| formula | space group | case | experimental value | functional | heat of formation [eV atom⁻¹] |
|---|---|---|---|---|---|
| zinc molybdenum oxide | C2/m, #12 | - | ZnMoO4 (P-1): formation enthalpy = -1139.7 kJ/mol | r2SCAN+U | -1.88 |
| lithium niobium oxide (Li5Nb6O18) | P1, #1 | - | - | DFT-HSE06 | -2.58 |
| ordered Mg0.75Zn0.25O | Pm-3m, #221 | - | - | DFT-r2SCAN | -2.64 |
| AgB3O5 | Pna21, #33 | - | - | r2SCANh | -2.21 |
| samarium silver zinc phosphide (SmAgZnP2) | P2/m, #10 | - | - | DFT-HSE06 | -0.83 |
| Cu8Al15SbO32 | C2/m, #12 | - | - | r2SCAN+U | -2.53 |
| La3O3Se | C2/m, #12 | - | - | r2SCAN+rVV10 | -3.27 |
| ordered Si2Te0.5S0.5 | P21/m, #11 | spin polarisation off | - | r2SCAN+rVV10 | -0.04 |